With r²SCAN, we obtain for an extra Ag atom in FSG dielectric (SiOF) (7% F) (charge state q = 0, arithmetic mean over cells) (remark: the glass is a bond-switching model) a Bader atomic charge of Ag at the TS of the hop of 0.15 e, a transition-state total magnetic moment for migration of 1 μ_B, a distance between Ag and the closest neighboring atom in the activated state of migration of 2.64 Å and an E<sub>strain</sub>(TS) of the amorphous host, migration of 0.41 eV.
Calculations on a surface Ag atom (bonded to 9 Ag, and to Mo of the adsorbate; 0.2 Å below the adsorbate-free surface's top heavy atom) beside the adsorbed product of the step MoCl5 → MoCl4* + Cl* on uncovered (111) face of silver (surface coverage 0.87 nm⁻²) with r2SCAN on r2SCAN+rVV10 geometries (remark: may be in another magnetic state; the product may have lower forms) yield a ground-state QTAIM charge of Ag of -0.08 e and a Bader charge on Ag in the core-hole state, including the charge of the hole of 0.34 e.
With r²SCAN, we obtain for an Ag atom inserted into amorphous La<sub>2</sub>Si<sub>2</sub>O<sub>7</sub> (net charge +2, mean of per-cell minimum-energy sites) (remark: a learned potential made the glass) an atoms-in-molecules (AIM) charge on Ag of 0.93 e and a total spin moment of the cell of 1 μ_B.